{"formula": "bare (0001) β-Si3N4", "case": "C atom (in CH3; bonded to 3 H, and to Si of the surface) of reacted SiMe3(NMe2) (split into C4H11NSi (on N and Si), H (on N) and CH3 (on Si)), coverage 0.67 per nm²", "xc": "r2SCAN ΔSCF on r2SCAN+rVV10 geometries", "remark": "its lab check passed, but had no case like this; the surface is metastable, as it has a lower form; other products may be lower", "C 1s XPS binding energy referred to the vacuum level of the surface before adsorption and calibrated to a single measured peak [eV]": 289.12}
{"formula": "Pbcn ZrO2 (001) slab in vacuum (6 cation layers)", "case": "indexed on a 5.0 × 5.6 × 5.2 Å cell, with 2 H2O taken up on each face per 28 Å² cell", "xc": "HSE06 on r2SCAN+rVV10 geometries", "remark": "the same calculation in r2SCAN+rVV10 missed its lab check; the Pbcn crystal isn't quite a minimum; it may have no barrier to the lower form; only metastable", "γ_surf (mean of both faces, relative to the crystal and free H2O at 0 K) [J/m2]": -0.14}
{"formula": "the reaction Co(tmeda)Cl* → CoCl* + tmeda* on Co/Si-terminated CoSi(100) precovered with 15.4 Si per nm²", "case": "1.56 nm² cell, tmeda: tetramethylethylenediamine", "xc": "r2SCAN+rVV10//rev-vdW-DF2", "remark": "the same calculation in rev-vdW-DF2 missed its lab check on clean surfaces' barriers; the surface itself rearranges; an adsorbed state may be short-lived; the saddle has no imaginary mode on a rigid slab; the layer is metastable; a lower path, on which other bonds change too, may exist; DFT didn't follow the whole path; the saddle is mainly another motion than the bond's breaking; the slab's lower magnetic state isn't used", "reaction barrier measured from the adsorbed reactant [eV]": 1.32}
{"formula": "threefold-coordinated C atom (Si_3≡C•) near the interface of SiO2 on polar 4H-SiC faces", "case": "0.8 Å into the 4H-SiC from interface 2, the C face, (000-1), of 4H-SiC against SiO2, total charge 0, reaction: among the atoms of C• + HCl, a step that breaks Cl-H and forms Si-Cl and O-H", "xc": "r2SCAN", "remark": "one path at one site in one model; a more direct path may be much lower; not checked against measurements", "energy of the transition state with respect to the neutral dangling bond plus free HCl [eV]": 1.75}
{"formula": "4H-SiC (P63mc) doped with bismuth to 3.0×10²¹ cm⁻³ (6.25% of the carbon sites)", "case": "periodic array of neutral dopants, site beside 4 Si (hexagonal), at the undoped r2SCAN lattice, site symmetry 3m, no spin-orbit coupling", "xc": "HSE06 on r2SCAN geometries", "remark": "not checked against measurements; another form is close in energy, and other methods may prefer it", "spin magnetic moment per dopant atom [μ_B]": 0.56, "magnetic moment of the bismuth atom [μ_B]": 0.15, "local magnetic moment on the neighbors of Bi [μ_B]": 0.07}
{"formula": "aqueous conversion of [TiO(C2H5NO2)(H2O)4]²⁺ (distorted octahedral, singlet, ligand bound by 1 carboxyl O, protonated at amine N) to [Ti(C2H6NO2)(OH)3(H2O)2]²⁺ (octahedral, singlet, ligand bound by 1 carboxyl O, protonated at amine N and carboxyl O)", "case": "balanced by liquid water; ligand, in any protonation state: glycinate", "xc": "r2SCAN-D4/SMD//B3LYP-D4 with no outer waters", "remark": "not checked against measurements", "standard Gibbs free energy change at 25 °C [kJ mol⁻¹]": -13.7}
{"formula": "4H-SiC", "case": "native C interstitial adjacent to an interstitial H atom, 4H polytype, charge +1, on the C site with 4 Si at 1.88 to 1.90 Å", "xc": "r2SCAN", "average Bader charge of 2 C atoms 2.7 Å from the defect center [e]": -2.70, "Bader partial charge q on one carbon atom lying 3.2 Å from the defect center [e]": -2.72, "average Bader charge of 3 C atoms 3.3 Å from the defect center [e]": -2.73, "Bader partial charge q on one silicon atom lying 3.3 Å from the defect center [e]": 2.77, "Bader partial charge q on one carbon atom lying 4.1 Å from the defect center [e]": -2.73}
{"formula": "LaZn2Al2", "sg": "I4/mmm, #139", "case": "r2SCAN structure", "xc": "HSE06 + Boltzmann transport with a constant mean free path", "remark": "the same calculation in r2SCAN missed its lab check; a component's sign depends on the scattering that is assumed", "weak-field ordinary Hall coefficient at 295 K with the magnetic field along the a axis [×10⁻¹⁰ m³/C]": 8.05, "ordinary Hall resistivity per unit field ρH/B at 295 K for weak B along c (negative for electron-like conduction) [×10⁻¹⁰ m³/C]": 2.18, "direction-averaged ordinary low-field Hall coefficient RH at 295 K (negative for electrons) [×10⁻¹⁰ m³/C]": 6.09}
{"formula": "amorphous In-Ga-Zn-O (In:Ga:Zn = 2:1:2)", "case": "O atom (bonded to 2 In, 1 Ga and 1 Zn; 3.00 Å from the defect) at interstitial H (charge +1; as a hydroxyl; nearest metals In at 2.6 Å, Zn at 2.7 Å, In at 2.7 Å, In at 2.7 Å and In at 2.8 Å)", "xc": "r2SCAN", "remark": "not checked against measurements; a learned potential made the glass; without the cell's charged background, about 0.2 eV higher per unit of positive charge; with the core hole its sign may differ", "ΔEB(O 1s, initial state) with respect to the pristine-film O average [eV]": 0.08, "initial-state ΔBE(O 1s) vs. the same atom without the defect [eV]": 0.13}
{"formula": "single W atom on freestanding GaSe monolayer with one Se vacancy in the top Se layer", "xc": "rev-vdW-DF2 on r2SCAN+rVV10 geometries", "remark": "not checked against measurements; a trap on the path costs more to leave; assumes that the spin changes freely; leaving the opening costs more", "penetration barrier from above, relative to the landing site [eV]": 2.50, "penetration barrier from below, relative to the landing site [eV]": 3.59}
{"formula": "MoSi2", "sg": "I4/mmm, #139", "case": "Ge interstitial migration", "xc": "PBEsol on r2SCAN geometries", "remark": "not checked against measurements; a lower, disordered structure isn't counted", "in-plane migration barrier, (001) plane [eV]": 0.80, "barrier to long-range 3D migration [eV]": 2.83}
{"formula": "Si(100) 2×1 with both atoms of every dimer bearing one H", "case": "etch step (*Ge)2(*SiH)SiF + HF(g) → (*Ge)2SiF2 + *SiH2 (HF breaking the Si-Si dimer bond; Ge in place of two of the site's Si neighbours), 1.18 nm² cell", "xc": "transition-state theory on rev-vdW-DF2//r2SCAN+rVV10", "remark": "r2SCAN+rVV10 missed its lab check on barriers", "log10 of the gas-surface reaction rate per open site in s⁻¹ at 1 Torr and 25 °C, gas phase as the initial state": -14.5, "log10 of the gas-surface reaction rate per open site in s⁻¹ at 1 Torr and 250 °C, gas phase as the initial state": -6.9, "log10 of the gas-surface reaction rate per open site in s⁻¹ at 1 Torr and 600 °C, gas phase as the initial state": -2.8, "common logarithm of the elementary-step rate constant in s⁻¹ at 25 °C, referenced to the adsorbed state": -9.9, "common logarithm of the elementary-step rate constant in s⁻¹ at 250 °C, referenced to the adsorbed state": -0.3, "common logarithm of the elementary-step rate constant in s⁻¹ at 600 °C, referenced to the adsorbed state": 4.8}
{"formula": "amorphous Ga-Zn oxide (Ga:Zn = 1:5)", "case": "O atom (bonded to 1 Ga and 3 Zn; 3.54 Å from the defect) at an O vacancy holding one H (charge -1; as H on metal; the missing O was bonded to 1 Ga and 2 Zn; nearest metals Zn at 1.8 Å, Zn at 2.1 Å, Zn at 2.7 Å, Zn at 2.7 Å and Ga at 2.9 Å)", "xc": "r2SCAN", "remark": "such values missed their lab check; a learned potential made the glass; metals trap two of the electrons, and in HSE06 such forms are almost never as stable as charge +1", "¹⁷O QCC (C_Q) [MHz]": -3.10, "quadrupole asymmetry parameter η": 0.36}
{"formula": "thermal ALD of PtSi on Si-terminated PtSi(011) (b < a < c setting) using Pt(CH2CHCH2)2 followed by SiH4", "case": "doses: 10 Pa for 2 s then 100 Pa for 10 s, with 5 s purges", "xc": "a mean-field microkinetic model on r2SCAN+rVV10//rev-vdW-DF2 (worse than guessing on published processes)", "remark": "this model missed its lab check; growth from the precursor alone may be false; the model has no sink for the precursor's carbon, so any that stays limits growth; saturation is unsure, as dense layers rebuild the surface; self-limited growth, with solid C favoured; may be a numerical spike", "net growth per cycle (GPC) of Pt at 200 °C [atoms/nm²]": 0.71, "net growth per cycle (GPC) of Si at 200 °C [atoms/nm²]": 0.50}
{"formula": "amorphous oxide of In and Ga in the atomic ratio 2:1", "case": "Ga atom (neighbours O at 1.82, 1.84, 1.84 and 1.88 Å; nearest metal In at 3.05 Å; 4.82 Å from the defect) at an O vacancy (charge +1; the missing O was bonded to 2 In and 2 Ga; nearest metals Ga at 1.8 Å, Ga at 1.9 Å, In at 2.6 Å, In at 2.9 Å and Ga at 3.4 Å)", "xc": "r2SCAN", "remark": "a learned potential made the glass; this form is never the stable one in HSE06", "s-channel spin population in the atom's projector augmented-wave sphere [electrons]": 0.004, "p-orbital spin population in the atom's PAW sphere [electrons]": 0.005, "d-projected spin population within the atomic PAW sphere [electrons]": 0.001}
{"formula": "gas-phase reaction SiCl2(OMe2) → SiCl2 + Me2O", "xc": "a collision-limit estimate on r2SCAN-D4//PBE0-D3(BJ)", "remark": "not checked against measurements", "log10(k∞,max/s⁻¹) at 200 °C": 10.6, "log10(k∞,max/s⁻¹) at 300 °C": 11.8, "log10(k∞,max/s⁻¹) at 400 °C": 12.6}
{"formula": "non-crystalline InGaZnO4", "case": "Ga atom (with a share of the trapped electrons; neighbours O at 1.96, 2.04, 2.10 and 2.20 Å; nearest metal In at 2.74 Å; 3.24 Å from the defect) at interstitial H (charge -1; as a hydroxyl; nearest metals Ga at 2.5 Å, Ga at 2.7 Å, In at 2.8 Å, Ga at 3.2 Å and Zn at 3.2 Å)", "xc": "LAK ΔSCF on r2SCAN geometries", "remark": "not checked against measurements; a learned potential made the glass; it may ionize in a larger cell; metals trap two of the electrons, and in HSE06 such forms are almost never as stable as charge +1; includes a lasting rearrangement of the glass; without the cell's charged background, about 0.2 eV higher per unit of positive charge", "EB(Ga 2p) − ⟨EB(Ga 2p, defect-free film)⟩ [eV]": -0.51}
{"formula": "Al-for-Ni substitution at the CSL interface of NiAl(110) and 3C-SiC(111) (Si-terminated)", "case": "one antisite atom per 1.16 nm², matched at 10:14 surface cells, rotated by 10.9°, SiC strained by 1.4% and -0.6%", "xc": "RPBE", "remark": "not checked against measurements; an idealized interface, with no sites tried inside the SiC", "minimum segregation energy over all sites, relative to a substitutional site in bulk NiAl (negative if bound) [eV]": -0.65}
{"formula": "adsorbate-free Ir (111) facet", "case": "C atom (bonded to 3 H and C; one of 2 alike) of intact adsorbed AlMe2(OiPr), coverage 0.98 per nm²", "xc": "PBEsol ΔSCF on r2SCAN+rVV10 geometries", "remark": "its lab check passed, but had no case like this; partly dissociated, with a bond stretched by over 18%", "C 1s binding energy (referenced to the Fermi level, calibrated to one measured line) [eV]": 284.29}
{"formula": "gas-phase reaction LaCl3(SMe2) → LaCl3 + Me2S", "xc": "PBE0-D3(BJ)", "remark": "not checked against measurements", "reaction enthalpy for bond cleavage at 298 K [kJ mol⁻¹]": 103.4, "entropy change of the reaction at 298 K and 1 bar [J/(mol K)]": 154}
{"formula": "pair of neutral S and Pb atoms in vacuum", "case": "lowest electronic state found, relative to the separate atoms", "xc": "scalar-relativistic Hartree-Fock", "remark": "not checked against measurements", "pair potential V(r) at r = 0.3 Å [eV]": 7728.1, "pair potential V(r) at r = 0.35 Å [eV]": 5227.7, "pair potential V(r) at r = 0.4 Å [eV]": 3647.0, "pair potential V(r) at r = 0.45 Å [eV]": 2601.3, "pair potential V(r) at r = 0.5 Å [eV]": 1900.8, "pair potential V(r) at r = 0.6 Å [eV]": 1084.7}
{"formula": "Y3PbC", "sg": "Pm-3m, #221", "case": "r2SCAN structure", "xc": "r2SCAN + spin-orbit coupling + Boltzmann transport with a constant relaxation time", "remark": "the same calculation in r2SCAN missed its lab check on Hall coefficients for a constant mean free path", "normal Hall coefficient at 295 K (low field, negative for n-type conduction) [×10⁻¹⁰ m³/C]": -7.14}
{"formula": "phosphorus-doped oxide (PSG) with 1 P per 8 Si (Si32P4O74 cell)", "case": "one H2O molecule, at one cell's lowest site, centred 2.16 Å from the nearest atom of the undisturbed glass, closest contact H to O 1.70 Å", "xc": "r2SCAN+rVV10", "remark": "not checked against measurements; the glass is a bond-switching model", "incorporation energy E_inc (free-gas reference, negative means bound) [eV]": -0.60, "zero-point energy correction to the solution energy [eV]": 0.15}
{"formula": "gaseous NbO2F", "case": "name: fluorodioxoniobium", "xc": "ωB97M-V//ωB97X-D3(BJ)", "O 2p weight in the hole orbital created by vertical ionization [%]": 98, "rms radius of the hole orbital for vertical ionization [Å]": 1.6}
{"formula": "gaseous Co(CO)(NO)(N2)", "case": "name: carbonyl(dinitrogen)(nitrosyl)cobalt", "xc": "PBE0-D3(BJ)//ωB97X-D3(BJ)", "remark": "not a one-electron transition, so may not be a spectrum's first strong band", "vertical ionisation energy (VIE) [eV]": 7.62}
{"formula": "C overlayer of adatoms on Al-terminated Al3Ta(110)", "case": "1.4 nm² cell", "xc": "rev-vdW-DF2", "remark": "not checked against measurements; the surface itself rearranges; lies above a mixture of thinner and denser layers in rev-vdW-DF2", "E_f per adsorbate at 2.2 nm⁻² (average, referenced to CH4(g) and H2(g)) [eV]": 2.47, "E_f per adsorbate at 4.3 nm⁻² (average, referenced to CH4(g) and H2(g)) [eV]": 2.31, "E_f per adsorbate at 6.5 nm⁻² (average, referenced to CH4(g) and H2(g)) [eV]": 2.17, "E_f per adsorbate at 8.6 nm⁻² (average, referenced to CH4(g) and H2(g)) [eV]": 2.09}
{"formula": "clean Ge(100) p(2×2) with asymmetric dimers", "case": "etch step CHF3(g) → CHF2 (on 1 Ge) + F (on 1 Ge) (CHF3 breaking its C-F bond), 1.28 nm² cell", "xc": "transition-state theory on RPBE//r2SCAN+rVV10", "remark": "not checked against measurements", "log10 of the gas-surface reaction rate per open site in s⁻¹ at 1 Torr and 25 °C, gas phase as the initial state": -21.9, "log10 of the gas-surface reaction rate per open site in s⁻¹ at 1 Torr and 250 °C, gas phase as the initial state": -11.7, "log10 of the gas-surface reaction rate per open site in s⁻¹ at 1 Torr and 600 °C, gas phase as the initial state": -6.0}
{"formula": "the reaction NiCp(NO)* + H* → Ni(NO)* + CpH* on Ni/Si-terminated NiSi(111)", "xc": "RPBE//rev-vdW-DF2", "remark": "this method puts whole depositions too far uphill", "ΔE_rxn (species adsorbed separately) [eV]": -0.23}
{"formula": "elementary step HCOOH* + * → COOH* + H* on Cu(111)", "xc": "rev-vdW-DF2", "remark": "not checked against measurements", "ΔE_rxn (species adsorbed separately) [eV]": 0.39}
{"formula": "tungstenite (WS2)", "sg": "P63/mmc, #194", "case": "La atom occupying a W lattice site, in the growth that favours it most, with chemical potentials relative to the elements of -5.71 eV for La and -1.92 eV for W", "xc": "r2SCAN+rVV10 with HSE06 band edges", "remark": "not converged with the cell's size; not checked against measurements", "formation energy (charge 0, Fermi level at VBM) [eV]": 6.08, "formation energy (charge -1, Fermi level at VBM) [eV]": 6.49, "formation energy (charge -2, Fermi level at VBM) [eV]": 7.26, "ΔHf (EF = E_VBM + Eg/2) [eV]": 5.68}
{"formula": "hexagonal La2O3", "case": "Al atom occupying a La lattice site, net spin 1 μB at charge +1 and 0 μB at charge 0", "xc": "DD-r2SCAN", "remark": "the host also self-traps holes; such values missed their lab check", "Eem for hole capture at q = 0 (vertical, if radiative) [eV]": 0.17, "vertical optical ionization energy, hole to the valence band, initial charge state +1 [eV]": 2.47}
{"formula": "amorphous SiO2 with 4.1 OH per nm²", "case": "reaction O-H* + Hf(NMe2)4 → O-Hf(NMe2)3* + HNMe2 (Hf(NMe2)4 = tetrakis(dimethylamido)hafnium) at a full inhibitor layer of acetic acid (bound by AcOH + OH* → C2H3O2* + H2O; 3.4 per nm²), less one molecule per cell,, 1.45 nm² cell, gas at 10 Pa", "xc": "transition-state theory on rev-vdW-DF2//r2SCAN+rVV10", "remark": "not checked against measurements; one patch of a glass that a learned potential made; the slab has a lower form; with estimated vibrations", "Arrhenius activation energy of the gaseous product's desorption step, 250 °C [eV]": 0.74, "250 °C desorption rate constant of the gaseous product, as log10(k/s⁻¹)": 9.7}